Computed values

GGA-PBEsol predicts that Mo5RuAgAl (space group Pmm2, #25) has a wavenumber of the lowest-lying optical phonon at the Brillouin zone centre (negative if imaginary) of 115.8 cm^-1, an electron-phonon coupling strength λ of 0.715 and an electron mean free path (EMFP) at 300 K of 2.865 nm.
GGA-PBEsol predicts that MgCd2S3 (space group I-4m2, #119) (uniaxial strain ∥ [001]: +1.5%) has a wavenumber of the lowest-lying optical phonon at the Brillouin zone centre (negative if imaginary) of 49.51 cm^-1, a directionally averaged lattice thermal conductivity κ_L at 300 K of 9.528 W m-1 K-1, a κ_lat ⊥ c at 300 K of 10.35 W m-1 K-1 and a Tr(κ_L)/3 at 300 K with zero isotopic mass variance of 9.790 W m-1 K-1.
GGA-PBEsol predicts that MnNi7 (space group Fm-3m, #225) has a wavenumber of the lowest-lying optical phonon at the Brillouin zone centre (negative if imaginary) of 146.0 cm^-1.
PET-OMat-S (machine-learned potential) gives CdScSbTe (space group R3m) a bulk modulus B of 37 GPa.